{"compound": "reaction MoCp(CO)2(NO)* → MoCp(CO)(NO)* + CO* on Mo(321) precovered with 10.8 H per nm²", "system": "1.67 nm² cell", "method": "harmonic transition-state theory on RPBE//rev-vdW-DF2", "remark": "an adsorbed state may be short-lived; may be too fast, as any rise to the separated fragments isn't counted", "log10(kf/s⁻¹) at 200 °C": 8.6, "log10(kf/s⁻¹) at 300 °C": 9.4, "log10(kf/s⁻¹) at 400 °C": 9.9}
{"compound": "Ni(PF3)3(a) → Ni(PF3)2(a) + PF3(a) at the Al-terminated NiAl(100) surface", "method": "harmonic transition-state theory on r2SCAN+rVV10//rev-vdW-DF2", "remark": "the same calculation in rev-vdW-DF2 missed its lab check on barriers; only an estimate, as no saddle converged", "log10(kf/s⁻¹) at 200 °C": 4.3, "log10(kf/s⁻¹) at 300 °C": 6.0, "log10(kf/s⁻¹) at 400 °C": 7.2, "300 °C reverse rate constant per site at unit coverages, log10(k/s⁻¹)": -15.3}
{"compound": "reaction RhCp(CO)2* → Rh(cyclo[CCHCHCHCH])(CO)2* + H* on Rh(211) precovered with 11.2 H per nm²", "system": "1.78 nm² cell", "method": "harmonic transition-state theory on RPBE//rev-vdW-DF2", "remark": "an adsorbate's ring lies on the surface, and has nearly left its metal; the barrier may be too low, as DFT didn't follow the whole path; DFT didn't follow the whole path; the saddle is mainly another motion than the bond's breaking; may be too fast, as any rise to the separated fragments isn't counted", "log10(kf/s⁻¹) at 200 °C": 5.7, "log10(kf/s⁻¹) at 300 °C": 7.0, "log10(kf/s⁻¹) at 400 °C": 7.9}
{"compound": "the reaction NH3* → NH2* + H* on Ir(111) precovered with 2.5 Me-amd per nm²", "system": "1.61 nm² cell, Me-amd: N,N'-dimethylacetamidinate", "method": "harmonic transition-state theory on optB88-vdW//rev-vdW-DF2", "remark": "the same calculation in rev-vdW-DF2 missed its lab check on clean surfaces' barriers", "log10(kf/s⁻¹) at 200 °C": 3.7, "log10(kf/s⁻¹) at 300 °C": 5.3, "log10(kf/s⁻¹) at 400 °C": 6.5, "300 °C reverse rate constant per site at unit coverages, log10(k/s⁻¹)": 6.3}
{"compound": "the reaction SiH3CH3* → CH3* + SiH3* on Si-terminated tetragonal MoSi2(112) precovered with 3.6 (Cp) per nm²", "system": "1.65 nm² cell", "method": "harmonic transition-state theory on optB88-vdW//rev-vdW-DF2", "remark": "the same calculation in rev-vdW-DF2 missed its lab check on clean surfaces' barriers; the barrier may be too high, as the path starts above the reactants' lowest state; the layer rearranges into a higher form than its reference, and a lower one may exist; the search may have missed a lower arrangement of the layer", "log10(kf/s⁻¹) at 200 °C": -16.8, "log10(kf/s⁻¹) at 300 °C": -12.0, "log10(kf/s⁻¹) at 400 °C": -8.6, "common logarithm of the reaction probability per surface collision from the gas phase at 300 °C, layer blocking not included": -23.9}
{"compound": "reaction CoCp(CO)2* + H* → Co(CO)2* + CpH* on Si-terminated CoSi2(111) precovered with 8.1 H per nm²", "system": "1.49 nm² cell", "method": "harmonic transition-state theory on optB88-vdW//rev-vdW-DF2", "remark": "the same calculation in rev-vdW-DF2 missed its lab check on clean surfaces' barriers; the layer has a lower arrangement that the search missed; the saddle has no imaginary mode on a rigid slab; a lower path, on which other bonds change too, may exist; the barrier may be too low, as DFT didn't follow the whole path; a lower path may have been missed; DFT didn't follow the whole path; may be too fast, as any rise to the separated fragments isn't counted", "common logarithm of the rate constant of the forward reaction in s⁻¹ per site, at 200 °C and unit coverages": -11.3, "common logarithm of the rate constant of the forward reaction in s⁻¹ per site, at 300 °C and unit coverages": -7.1, "common logarithm of the rate constant of the forward reaction in s⁻¹ per site, at 400 °C and unit coverages": -4.2}
{"compound": "reaction Ru(chd)(CO)3* → Ru(chd)(CO)2* + CO* on Al-terminated RuAl(100) precovered with 22.3 Ru per nm²", "system": "1.61 nm² cell, chd: 1,3-cyclohexadiene", "method": "harmonic transition-state theory on RPBE//rev-vdW-DF2", "remark": "the surface itself rearranges; may include the slab's own magnetism; the layer rearranges into a higher form than its reference, and a lower one may exist; an adsorbate's ring lies on the surface, and has nearly left its metal; it may split as it lands; the barrier may be too high, as the path starts above the reactants' lowest state; the search may have missed a lower arrangement of the layer; may be too fast, as any rise to the separated fragments isn't counted", "log10(kf/s⁻¹) at 200 °C": 10.6, "log10(kf/s⁻¹) at 300 °C": 11.1, "log10(kf/s⁻¹) at 400 °C": 11.4}
{"compound": "Si2Cl6* dissociation to SiCl2SiCl3* and Cl* on the Co/Si-terminated CoSi(100) surface at a preadsorbed CH2CHCH2 coverage of 2.6 nm⁻²", "system": "1.17 nm² cell", "method": "harmonic transition-state theory on rev-vdW-DF2", "remark": "this method missed its lab check on clean surfaces' barriers; it may split as it lands; may be too fast, as any rise to the separated fragments isn't counted", "log10(kf/s⁻¹) at 200 °C": 10.1, "log10(kf/s⁻¹) at 300 °C": 10.6, "log10(kf/s⁻¹) at 400 °C": 10.9}
{"compound": "the reaction Al(CH3CH(CH2)CH3)(Cp)* → Al(CH3CH(CH2)CH3)* + (Cp)* on Al/Cu-terminated θ-CuAl2(101)", "method": "harmonic transition-state theory on RPBE//rev-vdW-DF2", "log10(kf/s⁻¹) at 200 °C": 11.0, "log10(kf/s⁻¹) at 300 °C": 11.3, "log10(kf/s⁻¹) at 400 °C": 11.5, "300 °C reverse rate constant per site at unit coverages, log10(k/s⁻¹)": 9.0}
{"compound": "the reaction Al(Me-amd)* → Al* + Me-amd* on Cu(111)", "system": "Me-amd: N,N'-dimethylacetamidinate", "method": "harmonic transition-state theory on optB88-vdW//rev-vdW-DF2", "remark": "the same calculation in rev-vdW-DF2 missed its lab check on barriers; DFT didn't follow the whole path", "log10(kf/s⁻¹) at 200 °C": -4.7, "log10(kf/s⁻¹) at 300 °C": -1.9, "log10(kf/s⁻¹) at 400 °C": 0.0, "300 °C reverse rate constant per site at unit coverages, log10(k/s⁻¹)": 11.8}
{"compound": "decomposition of SiCl2I* to SiClI* and Cl* on the Sc/Si-terminated (010) surface of ScSi indexed with c < a < b", "method": "harmonic transition-state theory on optB88-vdW//rev-vdW-DF2", "remark": "the same calculation in rev-vdW-DF2 missed its lab check on barriers", "log10(kf/s⁻¹) at 200 °C": 11.5, "log10(kf/s⁻¹) at 300 °C": 11.8, "log10(kf/s⁻¹) at 400 °C": 11.9, "300 °C reverse rate constant per site at unit coverages, log10(k/s⁻¹)": 3.8}
{"compound": "reaction Zr(CH2)(CH3)Cp2* → Zr(CH3)Cp2* + CH2* on Si-terminated ZrSi2(021) (axes c < a < b)", "method": "harmonic transition-state theory on rev-vdW-DF2", "remark": "this method missed its lab check on barriers", "log10(kf/s⁻¹) at 200 °C": 6.8, "log10(kf/s⁻¹) at 300 °C": 7.6, "log10(kf/s⁻¹) at 400 °C": 8.2, "300 °C reverse rate constant per site at unit coverages, log10(k/s⁻¹)": 8.4}
{"compound": "CN(a) → C(a) + N(a) over the Ni/Si-terminated NiSi(111) facet", "method": "harmonic transition-state theory on r2SCAN+rVV10//rev-vdW-DF2", "remark": "the same calculation in rev-vdW-DF2 missed its lab check on barriers", "log10(kf/s⁻¹) at 200 °C": -3.4, "log10(kf/s⁻¹) at 300 °C": -0.5}
{"compound": "reaction Ru(acac)2(CO)2* + O* → Ru(CH3C(O)CHC(CH2)O)(acac)(CO)2* + OH* on Ru(0001) precovered with 7.5 O per nm²", "system": "1.59 nm² cell, acac: acetylacetonate", "method": "harmonic transition-state theory on r2SCAN+rVV10//rev-vdW-DF2", "remark": "the same calculation in rev-vdW-DF2 missed its lab check on clean surfaces' barriers; may be too fast, as any rise to the separated fragments isn't counted", "common logarithm of the rate constant of the forward reaction in s⁻¹ per site, at 200 °C and unit coverages": 3.1, "common logarithm of the rate constant of the forward reaction in s⁻¹ per site, at 300 °C and unit coverages": 4.8, "common logarithm of the rate constant of the forward reaction in s⁻¹ per site, at 400 °C and unit coverages": 6.0}
{"compound": "the reaction Ti(CH3)Cl3* → Ti(CH2)Cl3* + H* on Si-terminated C54-TiSi2(111) precovered with 17.6 Ti per nm²", "system": "1.36 nm² cell", "method": "harmonic transition-state theory on rev-vdW-DF2", "remark": "this method missed its lab check on clean surfaces' barriers; the program warned about an electronic state; it may split as it lands; may be too fast, as any rise to the separated fragments isn't counted", "log10(kf/s⁻¹) at 200 °C": 9.8, "log10(kf/s⁻¹) at 300 °C": 10.3, "log10(kf/s⁻¹) at 400 °C": 10.7}
{"compound": "reaction AlCl* → Al* + Cl* on Al/Cu-terminated η2-CuAl(001) (axes b < c < a)", "method": "harmonic transition-state theory on rev-vdW-DF2", "remark": "this method missed its lab check on barriers", "log10(kf/s⁻¹) at 200 °C": 9.3, "log10(kf/s⁻¹) at 300 °C": 9.9, "log10(kf/s⁻¹) at 400 °C": 10.3, "300 °C reverse rate constant per site at unit coverages, log10(k/s⁻¹)": 8.7, "log10 of the reactive uptake coefficient per gas-surface collision at T = 300 °C": 0.0}
{"compound": "Co(PF3)4* dissociation into Co(PF3)3* and PF3* on Co(0001)", "method": "harmonic transition-state theory on RPBE//rev-vdW-DF2", "log10(kf/s⁻¹) at 200 °C": 5.1, "log10(kf/s⁻¹) at 300 °C": 6.5, "log10(kf/s⁻¹) at 400 °C": 7.5}
{"compound": "reaction Al(CH3CH(CH2)CH3)2(Me-amd)* → Al(CH3CH(CH2)CH3)2* + Me-amd* on Al-terminated Ni2Al3(10-11)", "system": "Me-amd: N,N'-dimethylacetamidinate", "method": "harmonic transition-state theory on optB88-vdW//rev-vdW-DF2", "remark": "the same calculation in rev-vdW-DF2 missed its lab check on barriers", "log10(kf/s⁻¹) at 200 °C": 9.7, "log10(kf/s⁻¹) at 300 °C": 10.5, "log10(kf/s⁻¹) at 400 °C": 11.1, "300 °C reverse rate constant per site at unit coverages, log10(k/s⁻¹)": 6.4, "log10 of the reactive uptake coefficient per gas-surface collision at T = 300 °C": 0.0}
{"compound": "AlCl3* dissociation to AlCl2* + Cl* on the (110) face of Al-terminated Al3Ti carrying 3.6 CH3CH(CH3)O per nm²", "system": "1.4 nm² cell", "method": "harmonic transition-state theory on optB88-vdW//rev-vdW-DF2", "remark": "the same calculation in rev-vdW-DF2 missed its lab check on clean surfaces' barriers; the layer rearranges into a higher form than its reference, and a lower one may exist; an adsorbed state may be short-lived; no saddle was found on the path; may be too fast, as any rise to the separated fragments isn't counted", "log10(kf/s⁻¹) at 200 °C": 10.9, "log10(kf/s⁻¹) at 300 °C": 11.3, "log10(kf/s⁻¹) at 400 °C": 11.6}
{"compound": "the reaction Al(N(CH3)2)F2* → AlF2* + N(CH3)2* on Al-terminated D023-ZrAl3(110)", "method": "harmonic transition-state theory on RPBE//rev-vdW-DF2", "log10(kf/s⁻¹) at 200 °C": 5.9, "log10(kf/s⁻¹) at 300 °C": 7.2, "log10(kf/s⁻¹) at 400 °C": 8.2, "300 °C reverse rate constant per site at unit coverages, log10(k/s⁻¹)": 6.7, "log10 of the reactive uptake coefficient per gas-surface collision at T = 300 °C": 0.0}
{"compound": "*SiFI2 → *SiI2 + *F on Mo5Si3(110) (Si-terminated)", "method": "harmonic transition-state theory on RPBE//rev-vdW-DF2", "log10(kf/s⁻¹) at 200 °C": 9.7, "log10(kf/s⁻¹) at 300 °C": 10.2, "log10(kf/s⁻¹) at 400 °C": 10.5, "300 °C reverse rate constant per site at unit coverages, log10(k/s⁻¹)": 6.0}
{"compound": "the reaction H2O* + O* → 2 OH* on Si-terminated NbSi2(10-12) precovered with 13.7 O per nm²", "system": "1.53 nm² cell", "method": "harmonic transition-state theory on r2SCAN+rVV10//rev-vdW-DF2", "remark": "the same calculation in rev-vdW-DF2 missed its lab check on clean surfaces' barriers; the surface itself rearranges; the layer rearranges into a lower form than its reference; the layer rearranges into a higher form than its reference, and a lower one may exist; the layer has a lower arrangement that the search missed; may include a further rebuilding of the surface; the barrier may be too low, as DFT didn't follow the whole path", "common logarithm of the rate constant of the forward reaction in s⁻¹ per site, at 200 °C and unit coverages": 13.0, "common logarithm of the rate constant of the forward reaction in s⁻¹ per site, at 300 °C and unit coverages": 13.0, "common logarithm of the rate constant of the forward reaction in s⁻¹ per site, at 400 °C and unit coverages": 13.0}
{"compound": "ScCl3* dissociation to ScCl2* and Cl* on the Al/Sc-terminated Al3Sc(111) surface at a preadsorbed CH3 coverage of 8.6 nm⁻²", "system": "1.16 nm² cell", "method": "harmonic transition-state theory on rev-vdW-DF2", "remark": "this method missed its lab check on clean surfaces' barriers; the layer rearranges into a higher form than its reference, and a lower one may exist; only an estimate, as no saddle converged; may be too fast, as any rise to the separated fragments isn't counted", "log10(kf/s⁻¹) at 200 °C": -5.5, "log10(kf/s⁻¹) at 300 °C": -2.5, "log10(kf/s⁻¹) at 400 °C": -0.3}